Compound & Space group & System & Functional & Remark & Result \\
\hline
a-MoO₃ with 4.1 OH/nm² (Mo native oxide model) & - & butylphosphonic acid adsorbed, 1.46 nm² surface unit cell & rev-vdW-DF2//r2SCAN+rVV10 & not checked against measurements; one patch of a glass that a learned potential made & molecular adsorption energy (negative if bound) -1.67 eV \\
HfO₂(001) (monoclinic, aminated, 3.8 bridging NH₂ + 3.8 bridging OH per nm²) & - & O atom (in C5H7O2; bonded to C, and to Hf of the surface) of reacted acetylacetone (enol) (split into C5H7O2 (on Hf) and H (on N)), θ = 0.95 nm⁻² & r2SCAN+rVV10 & the surface is metastable, as it has a lower form; other products may be lower & bond length O-C 1.24 Å; bond length O-Hf (to the surface) 2.22 Å; height above the adsorbate-free surface's top heavy atom 0.6 Å \\
wurtzite ZnO & P63mc & Au on Zn's site, charge 0, spin 1/2, about Cs symmetry, nucleus: O with 3 Zn at 1.97 to 1.98 Å and 1 Au at 2.25 Å, 2.25 Å from the atom with the most spin & HSE06 & - & isotropic ¹⁷O hyperfine coupling a -74.7 MHz; axial ¹⁷O hyperfine coupling b (A∥ = a + 2b) -36.9 MHz; quadrupole coupling eQVzz/h of ¹⁷O -4.08 MHz; field-gradient asymmetry η 0.17; net spin on the atom (in its Voronoi cell) 0.220 electrons; net s spin on the atom (in its PAW sphere) 0.010 electrons \\
aqueous conversion of [MoCl(OH)3(H2O)2] (distorted octahedral, triplet) to [MoCl(OH)3(H2O)] (trigonal bipyramidal, triplet) & - & stoichiometry completed with H₂O(l) & r2SCAN-D4/SMD//B3LYP-D4 with no outer waters & not checked against measurements & standard Gibbs energy change at 25 °C -0.2 kJ/mol \\
the gas-phase dissociative ionization e⁻ + SiH(SiH3)2 → SiH3SiH⁺ + SiH3 + 2 e⁻ & - & - & PBE0-D3(BJ)//ωB97X-D3(BJ) & not checked against measurements & thermochemical threshold energy at 0 K 10.88 eV \\
interstitial hydrogen just below the silicon-terminated (101̄2) surface of TaSi₂ & - & H in its lowest-energy position at 2.15–4.3 Å depth, 1.0 atoms nm⁻² & r2SCAN+rVV10 on rescaled rev-vdW-DF2 geometries & the same calculation in rev-vdW-DF2 missed its lab check on pure metals & absorption energy (H taken from gaseous ½ H2, negative if exothermic) 0.67 eV; energy relative to H on the surface 1.08 eV \\
clean Ru(0001) surface & - & reaction TiCl4 → TiCl3* + Cl* at a full inhibitor layer of butanethiol (bound by BuSH → C4H9S* + ½ H2; 5.7 per nm²), less one molecule per cell,, 1.57 nm² surface unit cell & rev-vdW-DF2//r2SCAN+rVV10 & not checked against measurements; the inhibitors move aside, over an unknown barrier & reaction energy (from the separated reactants to the adsorbed products) -0.69 eV \\
amorphous multicomponent oxide with In, Ga and Zn cations in a mole ratio of 10:1:1 & - & Zn atom (bonded to 4 O at 1.90 to 2.01 Å), no defects, quench #1 & r2SCAN with semicore states & such values missed their lab check; a learned potential made the glass; the sign means little, as η is near 1 & quadrupole coupling C_Q of ⁶⁷Zn 18.1 MHz \\
Se + Y system (two neutral atoms in free space) & - & pair energy minus the sum of the isolated-atom energies, lowest state found & scalar-relativistic PBE0 & not checked against measurements & interaction energy (0.3 Å apart) 8435.5 eV; interaction energy (0.35 Å apart) 5700.4 eV; interaction energy (0.4 Å apart) 3941.6 eV; interaction energy (0.45 Å apart) 2831.3 eV; interaction energy (0.5 Å apart) 2107.0 eV; interaction energy (0.6 Å apart) 1132.8 eV \\
a-InGaZnO₄ obtained at a quenching rate of 270 K ps⁻¹ & - & In atom (neighbours O at 2.02, 2.08, 2.10, 2.27 and 2.35 Å; nearest metal In at 3.28 Å; 6.81 Å from the defect) at an O vacancy holding one H (charge 0; as H on metal; the missing O was bonded to 2 In and 1 Zn; nearest metals In at 1.8 Å, In at 2.0 Å, In at 2.6 Å, Ga at 3.2 Å and Ga at 3.3 Å) & LAK on r2SCAN geometries & a learned potential made the glass; this form is never the stable one in HSE06 & net s spin on the atom (in its PAW sphere) 0.002 electrons; net p spin on the atom (in its PAW sphere) 0.001 electrons; net d spin on the atom (in its PAW sphere) 0.000 electrons \\
w-AlN with 25% Y on the cation sublattice, ordered as complete columns parallel to c & - & stress: 0, cell: Al₃₆Y₁₂N₄₈, polarization switching: homogeneous, path: via layered hexagonal & HSE06 on r2SCAN+rVV10 geometries & - & calculated band gap (at the transition state) 2.46 eV \\
clean Cu(111) surface & - & surface Cu atom (bonded to 9 Cu, and to Cl of the adsorbate; level with the adsorbate-free surface's top heavy atom; one of 3 alike) beside adsorbed atomic Cl, θ = 1.14 nm⁻² & RPBE ΔSCF on r2SCAN+rVV10 geometries & - & core-level Cu 2p3/2 binding energy (from the Fermi level, calibrated to one measured line) 932.57 eV; core-level Cu 2p3/2 binding-energy shift (relative to the substrate's own line) -0.24 eV \\
single Ag atom on suspended single-layer GaS with one V_S in the top face & - & relaxed adsorption geometry, approach from above & r2SCAN+rVV10 & this method missed its lab check & height above the sheet's mid-plane 2.63 Å \\
monoclinic (P21/c) ZrO2 with Ge on 6.25% of the cation sites & - & stress-free, one quasi-random Zr30Ge2O64 cell & HSE06 & not checked against measurements & mean optical permittivity 4.48 \\
gas-phase dissociative ionization e⁻ + TiF4(NHMe2) → TiF3(NHMe2)⁺ + F + 2 e⁻ & - & - & B2GP-PLYP-D3(BJ)//ωB97X-D3(BJ) & not checked against measurements & thermochemical threshold energy at 0 K 12.18 eV \\
reaction Al(CH3)2(Cp)* → Al(CH3)(Cp)* + CH3* on Al/Ir-terminated IrAl(110) & - & - & harmonic transition-state theory on optB88-vdW//rev-vdW-DF2 & the same calculation in rev-vdW-DF2 missed its lab check on barriers; close to its periodic image, so may depend on the cell's size & log10 of the forward rate constant in s⁻¹ (200 °C) 9.3; log10 of the forward rate constant in s⁻¹ (300 °C) 10.0; log10 of the forward rate constant in s⁻¹ (400 °C) 10.4; log10 of the backward rate constant in s⁻¹ (300 °C, per site at unit coverages) 6.3; log10 of the reaction probability per collision from the gas (300 °C) 0.0 \\